DFT results

rev-vdW-DF2 run on c-CH2CH2CH2CHCH adsorbed on the Si-terminated h-MoSi2(10-11) surface finished: ΔZPE_ads = 0.05 eV, net QTAIM charge on the adsorbate = -1.13 e, ΔΦ_ads at an area of 1.07 nm² per adsorbate = -0.64 eV, highest-frequency harmonic mode of the adsorbate = 2994 cm-1